DFT results

With r2SCAN+rVV10, we obtain for neutral Te$_{\mathrm{i}}$ in Nb$_{5}$Te$_{4}$ (I4/m) (27-atom supercell, Nb-rich conditions) (remark: doubtful: it includes the strain energy of another functional's geometry) an E$_{form}$ of 6.95 eV.
Calculations on neutral C$_{\mathrm{Si}}$ (site 2 of 4) in Si$_{6}$C$_{5}$Ge (Pmm2) (48-atom supercell, elemental reference states) with r2SCAN meta-GGA yield an E$_{form}$ of 2.62 eV.